DFT results

crystal  space group  system  functional  result
Ba3Si2B6O16  P-1  neutral vacancy on the barium sublattice (VBa), lattice site 1a (0 0 0), μ_Ba at the Ba-rich limit  r2SCAN  E_f (unrelaxed) 11.39 eV; change in total magnetic moment 2 μB
bismuth sulfide BiS2  C2/m  arsenic substitutional on sulfur (AsS), atomic position 4i: 0.42, 0, 0.47  r2SCAN+rVV10 with HSE06 band edges  (+3/+1) defect level above the top of the valence band 0.47 eV; (+3/+1) defect level below the bottom of the conduction band 1.22 eV; (+1/-1) defect level above the top of the valence band 0.53 eV; (+1/-1) defect level below the bottom of the conduction band 1.16 eV